DFT (r2SCAN) run on rhombohedral RuPt [R-3m, No. 166] finished: B_0 = 291 GPa